Simulation summary

According to r2SCAN+rVV10, SbAs<sub>2</sub>P (Pm) has a principal component of the electric field gradient at the antimony site of -16.1 ×10²¹ V/m², a (V<sub>xx</sub> − V<sub>yy</sub>)/V<sub>zz</sub> at the Sb site of 0.25, a magnitude of the Sb quadrupole coupling constant of 212 MHz, a highest ν<sub>NQR</sub>(Sb) of 62.7 MHz, a principal component of the electric field gradient at the phosphorus site of -4.56 ×10²¹ V/m² and a (V<sub>xx</sub> − V<sub>yy</sub>)/V<sub>zz</sub> at the P site of 0.80.

At the r2SCAN level, ScRuIrGa (F-43m) shows an average Bader volume of Sc of 9.0 Å^3, an average Bader volume of Ru of 17.8 Å^3, an average Bader volume of Ir of 21.0 Å^3 and an average Bader volume of Ga of 11.9 Å^3.